{"formula": "one F atom replacing one O atom in a-InGaZnO4 at a reduced density of 4.75 g/cm³", "case": "O site, original bond lengths Ga–O 1.88 Å, Zn–O 2.01 Å, In–O 2.26 and 2.45 Å", "xc": "HSE06", "remark": "a learned potential made the glass; not checked against measurements; one site in one model; one of its charges may have a lower form; includes a lasting rearrangement of the glass", "transition level (+/−) below E_c [eV]": -0.19}